Compound; Space group; System; Theory; Remark; Result
ZrFeRhGa; #216; -; MACE-MPA-0 (machine-learned potential); -; "isotropic shear modulus μ (Hill approximation) 64.69 GPa; Young's modulus E in the Hill approximation 171.2 GPa; elastic stiffness c11 219.6 GPa; elastic stiffness c12 132.9 GPa; elastic stiffness c44 84.65 GPa; Poisson's ratio ν_H in the Hill approximation 0.324"
MnPdAl₂; #123; -; GGA-PBEsol; -; "density of electronic states g(E) within roughly 0.2 eV on either side of the Fermi level 0.441 states/eV per atom; mean carrier speed at the Fermi energy 4.443 10⁵ m/s; spin polarisation in the vicinity of the Fermi level -43.70 %; maximum site-projected spin moment 2.019 μ_B"
ordered Cd₀.₅Hg₀.₅S₀.₅Se₀.₅(100) surface; #31; t_film = 6.3 Å; GGA-PBEsol; -; CBM depth below vacuum 4.31 eV
Cd4Zn3S5Te2; R3m; neutral Te-on-Zn antisite (site 2 of 3), 42-atom cell; HSE; -; "calculated largest eigenvalue gap in the neighborhood of the Fermi level 0.564 eV; calculated energy separation between the highest filled and lowest empty states 0.564 eV"
GeGa₂O₄; #40; F on the O site (site 1 of 3), 1 of 24 replaced; SevenNet-0 (machine-learned potential); -; ΔE_sub -0.39 eV
TiRhPtAu(100) surface; #119; t_film = 7.9 Å; GGA-PBEsol; -; density of electronic states g(E) within roughly 0.2 eV on either side of the Fermi level 0.751 states/eV per atom
Ti4CoSn; P4/mcc; -; GGA-PBEsol; -; density of electronic states g(E) within roughly 0.4 eV on either side of the Fermi level 1.303 states/eV per atom
Tl₂PbZrS₄; #15; neutral H in an interstitial position, relative to the pure elements, supercell of 32 atoms; optB88-vdW; doubtful: it includes the strain energy of another functional's geometry; energy of formation 1.70 eV
Ba2CuGeSi2; Fmmm; neutral Cu-on-Si antisite, 24-atom cell; r²SCAN+SOC; -; density of electronic states g(E) within roughly 0.4 eV on either side of the Fermi level 0.428 states/eV per atom
SrTaNO₂; #108; -; r²SCAN; -; average electron effective mass 0.56 m0
Y2Co2In; C2/c; -; MACE-MPA-0 (machine-learned potential); -; "isotropic shear modulus μ (Hill approximation) 34.51 GPa; Young's modulus E in the Hill approximation 89.64 GPa; maximum zone-centre phonon frequency ω_max of the modelled cell 248.2 1/cm; Poisson's ratio ν_H in the Hill approximation 0.299; speed of sound (longitudinal, polycrystalline) 4.216 km s⁻¹; polycrystalline transverse sound velocity 2.259 km s⁻¹"
gamma′-Ni₃Al(311) surface; -; t_film = 6.4 Å; r²SCAN; doubtful: it includes the strain energy of another functional's geometry; surface energy 2.56 J/m2
Ta₃Mo; #129; neutral Ta vacancy defect (next to 4 Mo and 10 Ta), 32-atom supercell; PBEsol+DMFT; -; "long-time d-shell moment in the paramagnet (maximum over sites) 0.127 μ_B; max. d-shell μ_inst 1.747 μ_B"
Ca₂MgO₃(100) surface; #71; t_film = 9.7 Å; HSE; -; "⟨d_NN⟩ 2.121 Å; distance between the top and bottom atomic planes of the slab 8.132 Å; min. internuclear distance 1.941 Å"
BaAs₂O₆; #15; Ge on the As site (6-fold site), 1 of 8 replaced; r²SCAN+D3(BJ); -; "net magnetic moment of the simulation cell (spin only) 1 μ_B; maximum site-projected spin moment 0.132 μ_B"
ordered Cs₀.₂₅K₀.₂₅Rb₀.₅CaAs; #107; -; HSE; -; calculated energy gap 2.01 eV